Calculated properties

## ordered FeGe0.25Si0.75 in R3
PET-OMat-S (machine-learned potential) results
lowest optical phonon at the zone centre (negative if imaginary): 171.9 cm⁻¹

## BaSrZr2O6 in Cmmm
WC results
formation energy: -3.58 eV per atom